{"compound": "bare α-quartz SiO2(0001), closed by siloxane bridges", "system": "band of the Hf-N stretch of N bonded to two C and Hf (mixed with the torsion of CH3 bonded to C; one mode per cell) at the reacting site after the step Hf(NEtMe)4 → Hf(NEtMe)3* + NEtMe*, 1.4 nm² cell", "method": "r2SCAN+rVV10", "remark": "the product may have lower forms", "proportion of the band due to the named motion [%]": 31}
{"compound": "β-Si3N4(0001) with 6.0 NH2/nm² and 6.0 NH/nm²", "system": "band of the wag of NH2 bonded to N (one mode per cell) at the reacting site after the step N-MoF5* + N2H4 → N-MoF4(NHNH2)* + HF (earlier: MoF6 binds at N-H and loses F as HF; one surface proton had also moved), 1.5 nm² surface cell", "method": "r2SCAN+rVV10", "remark": "the product may have lower forms", "proportion of the band due to the named motion [%]": 62}
{"compound": "hydroxylated monoclinic HfO2(001), with 7.6 bridging OH per nm²", "system": "band of the Si-O stretch of O bonded to two Hf and Si (mixed with the skeletal bend at Si bonded to three C and O; one mode per cell) at the reacting site after the step O-H* + SiMe3(NMe2) → O-SiMe3* + HNMe2, 1.1 nm² cell", "method": "r2SCAN+rVV10", "remark": "the product may have lower forms", "proportion of the band due to the named motion [%]": 61}